Calculated properties

pristine Ru(0001), Mo atom (in MoO2; bonded to 2 O, and to 2 Ru of the surface) of the adsorbed product of the step MoO2Cl* → MoO2* + Cl* (earlier: MoO2Cl2 dissociates at its bond to Cl), at a coverage of 0.99/nm²
functional: PBEsol ΔSCF on r²SCAN+rVV10 geometries
remark: not checked against measurements; the product may have lower forms; less sure for a transition metal in a compound
chemical shift of the molybdenum 3d5/2 binding energy relative to Mo with 2 O and 2 Cl neighbours in MoO2Cl2 vapour, with the surface's pre-adsorption work function added: -5.39 eV

t-Hf0.5Zr0.5O2:Fe (P42/nmc) with 6.25% Fe on the cation sublattice and 1.56% charge-compensating V_O on the O sublattice, stress-free, Hf15Zr15Fe2O63 SQS supercell, one configuration
functional: r²SCAN+rVV10
remark: the cell is held, and may deform if free
Born effective charge Z* of Fe (average): 3.45 e
Born effective charge Z* of Hf (average): 5.29 e
Born effective charge Z* of Zr (average): 5.38 e
Born effective charge Z* of O (average): -2.65 e

ionizing electron–molecule collision e + In(PH3) → PH3 + In⁺ + 2e in the gas phase
functional: CCSD(T)//ωB97X-D3(BJ)
remark: not checked against measurements
reaction threshold energy from thermochemistry at 0 K: 5.78 eV

amorphous In-Zn-O with In:Zn = 1:2, O atom (bonded to 1 In and 3 Zn; 2.33 Å from the defect) at interstitial H (charge -1; as a hydroxyl; nearest metals Zn at 2.5 Å, Zn at 2.5 Å, Zn at 2.7 Å, In at 2.9 Å and Zn at 3.1 Å)
functional: LAK on r²SCAN geometries
remark: such values missed their lab check; a learned potential made the glass; it may ionize in a larger cell; metals trap two of the electrons, and in HSE06 such forms are almost never as stable as charge +1; includes a lasting rearrangement of the glass
¹⁷O NMR quadrupolar coupling parameter C_Q: -2.14 MHz

AlMo3 [Pm-3n, cubic], one O atom captured by the Mo monovacancy
functional: r²SCAN+rVV10 on rescaled r²SCAN geometries
remark: not checked against measurements
log10 of the vacancy-to-host-atom ratio at which half of the oxygen is trapped at 100 °C: -31.5
log10 of the vacancy-to-host-atom ratio at which half of the oxygen is trapped at 400 °C: -17.6
log10 of the vacancy-to-host-atom ratio at which half of the oxygen is trapped at 800 °C: -11.2

Si, Se–vacancy pair (VSi–SeSi), charge +1, spin 1/2, about Cs symmetry, nucleus: Si with 4 Si at 2.36 Å, 3.81 Å from the atom with the most spin
functional: HSE06 hybrid DFT
remark: the isotropic part lacks core polarization
smallest-magnitude principal value of the ²⁹Si hyperfine tensor: -20.2 MHz
²⁹Si principal hyperfine coupling constant (intermediate in magnitude): -21.0 MHz
²⁹Si HF tensor principal value Aii (largest in magnitude): -34.9 MHz

AlN (wurtzite, P6_3mc), (0001) film, equibiaxial strain 0% (tensile positive)
functional: r²SCAN+rVV10
calculated density: 3.282 g/cm3
effective polar phonon frequency normal to the c axis: 680 cm⁻¹
effective frequency of polar phonons polarized along c: 624 cm⁻¹

Mg–Ge pair (neutral atoms, isolated), ΔE = E_pair − ΣE_atom, lowest electronic state identified
functional: scalar-relativistic Hartree-Fock
remark: not checked against measurements
pair interaction energy at an interatomic distance of 1.8 Å: 3.648 eV
pair interaction energy at an interatomic distance of 2 Å: 1.227 eV
pair interaction energy at an interatomic distance of 2.2 Å: 0.018 eV
pair interaction energy at an interatomic distance of 2.4 Å: -0.503 eV